Simulation summary

gaseous InCl2(Me-amd), name: dichloro(N,N'-dimethylacetamidinato)indium by ωB97X-D3(BJ) → In–Cl interatomic distance (central atom to ligand) 2.317 Å, In–N interatomic distance (central atom to ligand) 2.158 Å, Cl–In–Cl angle 116 deg, θ_min(Cl–In–N) 116 deg, largest Cl–In–N bond angle 118 deg, N–In–N angle 62 deg
the gas-phase ligand exchange InF3 + Al(CH3)2Cl → InClF2 + Al(CH3)2F by ωB97X-D3(BJ) → interatomic distance R(In-Cl) of the newly created bond in the first product 2.27 Å, Mayer bond order of the first product's new indium–chlorine bond 1.09, Hirshfeld stockholder charge on the first product's indium atom 0.87 e, new Al–F bond length in the second product 1.67 Å, Mayer's bond order for the new aluminum-fluorine bond in the second-listed product 1.06, Hirshfeld charge on Al in the second product 0.65 e
prereaction complex for the ligand exchange InCl3(g) + Zn(C2H5)2(g) → In(C2H5)Cl2(g) + Zn(C2H5)Cl(g), singlet by ωB97X-D3(BJ) → d(In–Cl) for the bond broken by the reaction 2.31 Å, indium-chlorine bond order from Mayer analysis for the bond that the reaction breaks 0.96, d(Zn–C) for the bond broken by the reaction 1.98 Å, zinc-carbon bond order from Mayer analysis for the bond that the reaction breaks 0.92, separation of the indium and carbon atoms between which the reaction forms a bond 3.29 Å, Mayer bond order (MBO) of the In–C bond created during the reaction 0.00
prereaction complex for the ligand exchange InCl3(g) + AlH(CH3)2(g) → InHCl2(g) + Al(CH3)2Cl(g), singlet by ωB97X-D3(BJ) → d(In–Cl) for the bond broken by the reaction 2.49 Å, indium-chlorine bond order from Mayer analysis for the bond that the reaction breaks 0.47, d(Al–H) for the bond broken by the reaction 1.58 Å, aluminum-hydrogen bond order from Mayer analysis for the bond that the reaction breaks 0.97, separation of the indium and hydrogen atoms between which the reaction forms a bond 3.69 Å, Mayer bond order (MBO) of the In–H bond created during the reaction 0.00
the transition state of the gas-phase silylation InCl3 + SiHCl3 → In(SiCl3)Cl2 + HCl, singlet path by ωB97X-D3(BJ) → r_In–Cl (breaking bond) 2.56 Å, Mayer bond order of the breaking In–Cl bond 0.53, r_H–Si (breaking bond) 1.90 Å, Mayer bond order of the breaking H–Si bond 0.32, bond-forming In···Si distance 2.73 Å, Mayer's bond order for the nascent indium-silicon bond 0.49